monoclinic Mg2ZnSi3N6 (Cm) by MACE-MPA-0 (machine-learned potential) → formation energy -0.78 eV/atom
rhombohedral Si2CGe (R3m), neutral C-on-Si antisite defect (3-fold site), 28-atom cell by r2SCAN → mean outward shift of the defect site's first shell of neighbours -0.178 Å, largest shift of a host atom 0.717 Å
rhombohedral FeCoSi4(11-20) slab (R-3m), 3.8 Å film by r2SCAN (remark: doubtful) → density of states within about 0.2 eV of the Fermi level 0.753 states/eV per atom
C14 Laves phase TaCo2(10-10) slab, 4.1 Å film by r2SCAN → work function 4.10 eV
hexagonal MoSSe (P6_3mc), atomically thin sheet, 2 layers by optB88-vdW (remark: doubtful) → mean electron effective mass 0.72 m_e
GaAlNAs (P2221) by PET-OMAD-S (machine-learned potential) → formation energy -0.39 eV/atom
SnSiGe2 (P3m1), As substituting for Ge (next to 4 Si), 1 in 16 by PBE → lattice constant a 4.186 Å, lattice constant c 13.64 Å, mean distance from the doped site to its 4 nearest neighbours 2.542 Å, change in volume per atom 0.267 %
monoclinic KYAl8(010) slab (C2/m), 6.4 Å film by LDA → surface energy 0.96 J/m2